{"compound": "amorphous InGaZnO4 of low density (5.24 g/cm³)", "system": "Zn atom (bonded to 4 O; 3.94 Å from the defect) at interstitial H (charge -1; as a hydroxyl; nearest metals Zn at 2.5 Å, Ga at 2.7 Å, In at 2.9 Å, Ga at 3.3 Å and Ga at 3.6 Å)", "method": "r²SCAN", "remark": "not checked against measurements; a learned potential made the glass; metals trap two of the electrons, and in HSE06 such forms are almost never as stable as charge +1; includes a lasting rearrangement of the glass; without the cell's charged background, about 0.2 eV higher per unit of positive charge; with the core hole its sign may differ", "initial-state Zn 1s core-level binding energy shift relative to the Zn average in the defect-free film [eV]": 0.28, "defect-induced initial-state shift in the Zn 1s binding energy of the same atom [eV]": 0.10}
{"compound": "amorphous InGaZnO_x (In/Ga/Zn molar ratio 3/1/2)", "system": "Zn atom (bonded to 4 O; 3.98 Å from the defect) at an O vacancy holding two H (charge +2; as one H on metal and a hydroxyl; the missing O was bonded to 4 In; nearest metals In at 2.0 Å, In at 2.2 Å, In at 2.3 Å, In at 2.5 Å and Ga at 3.5 Å)", "method": "r²SCAN", "remark": "not checked against measurements; a learned potential made the glass; includes a lasting rearrangement of the glass; without the cell's charged background, about 0.2 eV higher per unit of positive charge; with the core hole its sign may differ", "initial-state Zn 1s core-level binding energy shift relative to the Zn average in the defect-free film [eV]": 0.30, "defect-induced initial-state shift in the Zn 1s binding energy of the same atom [eV]": 0.03}
{"compound": "amorphous In-Zn mixed oxide with a molar In-to-Zn ratio of 1:3", "system": "Zn atom (bonded to 4 O; 2.61 Å from the defect) at interstitial H (charge -1; as a hydroxyl; nearest metals Zn at 2.0 Å, Zn at 2.2 Å, Zn at 2.6 Å, In at 2.6 Å and Zn at 2.7 Å)", "method": "r²SCAN", "remark": "not checked against measurements; a learned potential made the glass; it may ionize in a larger cell; metals trap two of the electrons, and in HSE06 such forms are almost never as stable as charge +1; without the cell's charged background, about 0.2 eV higher per unit of positive charge; with the core hole its sign may differ", "initial-state Zn 1s core-level binding energy shift relative to the Zn average in the defect-free film [eV]": -0.12, "defect-induced initial-state shift in the Zn 1s binding energy of the same atom [eV]": 0.19}
{"compound": "amorphous In-Zn mixed oxide with a molar In-to-Zn ratio of 1:1", "system": "Zn atom (bonded to 4 O; 3.08 Å from the defect) at interstitial H (charge -1; as H on metal; nearest metals In at 1.8 Å, Zn at 2.3 Å, Zn at 2.7 Å, Zn at 2.9 Å and Zn at 3.0 Å)", "method": "r²SCAN", "remark": "not checked against measurements; a learned potential made the glass; usually not the lowest form at this charge; includes a lasting rearrangement of the glass; without the cell's charged background, about 0.2 eV higher per unit of positive charge; with the core hole its sign may differ", "initial-state Zn 1s core-level binding energy shift relative to the Zn average in the defect-free film [eV]": 0.15, "defect-induced initial-state shift in the Zn 1s binding energy of the same atom [eV]": 0.13}
{"compound": "amorphous In-Ga-Zn oxide (In:Ga:Zn = 5:1:3)", "system": "Zn atom (bonded to 4 O; 3.46 Å from the defect) at interstitial H (charge -1; as a hydroxyl; nearest metals Zn at 2.4 Å, In at 2.5 Å, In at 2.6 Å, In at 2.9 Å and In at 3.1 Å)", "method": "r²SCAN", "remark": "not checked against measurements; a learned potential made the glass; it may ionize in a larger cell; metals trap two of the electrons, and in HSE06 such forms are almost never as stable as charge +1; includes a lasting rearrangement of the glass; without the cell's charged background, about 0.2 eV higher per unit of positive charge; with the core hole its sign may differ", "initial-state Zn 1s core-level binding energy shift relative to the Zn average in the defect-free film [eV]": -0.21, "defect-induced initial-state shift in the Zn 1s binding energy of the same atom [eV]": 0.12}
{"compound": "amorphous In-Ga-Zn oxide (In:Ga:Zn = 1:1:4)", "system": "Zn atom (bonded to 4 O; 3.58 Å from the defect) at an O vacancy (charge 0; the missing O was bonded to 1 In and 3 Zn; nearest metals Zn at 1.5 Å, Zn at 1.7 Å, In at 1.9 Å, Zn at 2.5 Å and Zn at 3.6 Å)", "method": "r²SCAN", "remark": "not checked against measurements; a learned potential made the glass; with the core hole its sign may differ", "initial-state Zn 1s core-level binding energy shift relative to the Zn average in the defect-free film [eV]": 0.37, "defect-induced initial-state shift in the Zn 1s binding energy of the same atom [eV]": -0.07}
{"compound": "amorphous Ga-Zn mixed oxide with a molar Ga-to-Zn ratio of 1:5", "system": "Zn atom (bonded to 4 O; 2.58 Å from the defect) at interstitial H (charge -1; as H on metal; nearest metals Zn at 1.7 Å, Zn at 1.8 Å, Zn at 2.6 Å, Zn at 3.3 Å and Zn at 3.3 Å)", "method": "r²SCAN", "remark": "not checked against measurements; a learned potential made the glass; usually not the lowest form at this charge; without the cell's charged background, about 0.2 eV higher per unit of positive charge; with the core hole its sign may differ", "initial-state Zn 1s core-level binding energy shift relative to the Zn average in the defect-free film [eV]": 0.30, "defect-induced initial-state shift in the Zn 1s binding energy of the same atom [eV]": 0.01}
{"compound": "amorphous In-Zn mixed oxide with a molar In-to-Zn ratio of 1:5", "system": "Zn atom (bonded to 3 O; to 4 O without the defect; 2.49 Å from the defect) at an O vacancy (charge 0; the missing O was bonded to 4 Zn; nearest metals Zn at 1.4 Å, Zn at 1.7 Å, Zn at 2.1 Å, Zn at 2.5 Å and Zn at 3.6 Å)", "method": "r²SCAN", "remark": "not checked against measurements; a learned potential made the glass; with the core hole its sign may differ", "initial-state Zn 1s core-level binding energy shift relative to the Zn average in the defect-free film [eV]": 1.07, "defect-induced initial-state shift in the Zn 1s binding energy of the same atom [eV]": 0.65}